{"compound": "Na4Pt3TiO8", "space_group": "C2/m", "system": "O-site Cl, 8j site at (0.04, 0.26, 0.32), most favorable growth conditions for the defect", "method": "r2SCAN with HSE06 band edges", "ΔE_f(q = +1) with the Fermi energy at the VBM [eV]": 1.61}